First-principles data

| crystal | space group | system | functional | remark | result | expt. |
|---|---|---|---|---|---|---|
| monoclinic In2SeS | P21/m, no. 11 | free-standing 2D crystal, 2 layers thick | PBEsol+D3 | - | EA 4.05 eV | - |
| monoclinic TiSnO4 | P21/c, no. 14 | - | GGA-PBEsol | doubtful: the cell and its end members may not have kept one structure | energy of mixing ΔE_mix (reference states: SnO2 and TiO2, both in space group Pa-3) 5.807 meV atom⁻¹ | - |
| Ti4Si3Ge | P2/m | neutral Ti vacancy (site 2 of 5), 32-atom cell | SCAN | - | electronic DOS in a window of about ±0.4 eV centered on the Fermi energy 0.583 states/eV per atom | - |
| orthorhombic TiVSi4(110) slab | F222, no. 22 | 8.1 Å thin film | GGA-PBE | - | work function φ 4.13 eV | - |
| baddeleyite-type TiO2(001) slab | - | 10.0 Å thin film | GGA-PBE | - | EA 4.93 eV | TiO2 (phase not stated): electron affinity 4.2 eV (approximate, solar cell photoanode) |
| rock-salt HfN(001) slab | Fm-3m, no. 225 | 9.0 Å thin film | GGA-PBE | doubtful: it includes the strain energy of another functional's geometry | surface energy per unit area 1.43 J m-2 | - |
| orthorhombic IrWO5 | Amm2, no. 38 | point defect Ir_{W}^{×}, 28 atoms/cell | r²SCAN | - | electronic DOS in a window of about ±0.4 eV centered on the Fermi energy 0.278 states/eV per atom | - |
| TaWSe4 | P-6m2 | P substituting for Se (next to 3 W), under +0.5% of biaxial strain in the (0001) plane, 1 in 16 | SevenNet-l3i5 (machine-learned potential) | doubtful: it includes the strain energy of another functional's geometry | substitutional energy 0.47 eV | - |
| rhombohedral Sc4InN5 | R-3m, no. 166 | point defect V_{N}^{×} (site 1 of 3), supercell size: 30 atoms, reference: pure elements | MACE-MPA-0 (machine-learned potential) | - | E_form 3.64 eV | - |
| SnGeSSe3 | - | point defect Al_{Ge} in a sheet, Al doping level: 25% | GGA-PBEsol | doubtful | work function φ 5.80 eV | - |
| rhombohedral ScInAl2O6 | R3, no. 146 | point defect Y_{Sc}, on 1 of 4 sublattice sites | GGA-PBE | - | unit-cell parameter a 5.180 Å; c-axis length 13.37 Å; avg. dopant–NN distance (6 neighbors) 2.289 Å; per-atom volume change ΔV/V_0 0.623 % | - |
| chalcopyrite AgInS2 | I-42d | (110) surface, 6.2 Å film | GGA-PBEsol | - | average nearest-neighbour interatomic distance 2.426 Å; extent of the slab's atomic coordinates along the surface normal 4.744 Å; shortest interatomic distance 2.377 Å | - |
| Mo4Se3Te5 | Cm | neutral Se vacancy (site 2 of 3), 24-atom cell | rVV10 | - | theoretical energy of the lowest unoccupied state relative to the highest occupied state 0.159 eV | - |
| monoclinic In3GaSe4 | Cm, no. 8 | free-standing 2D crystal, 2 layers thick | PBE+D3(BJ) | - | energy of cleavage 0.31 J m-2 | - |
| rhombohedral Ga2CS | R3m, no. 160 | point defect Se_{S}, on 1 of 7 sublattice sites | PBE+D3(BJ) | - | substitutional energy 0.59 eV | - |
| orthorhombic AuCuCd2Pb2(110) slab | F222, no. 22 | 7.1 Å thin film | GGA-PBE | - | work function φ 3.95 eV | - |